Within r2SCAN+rVV10, SrCaCo4N4 (I422) (remark: doubtful: the cell and its end members may not have kept one structure) is found to have an energy of mixing from SrCo2N2 and CaCo2N2 in the I4/mcm structure of 6.064 meV/atom.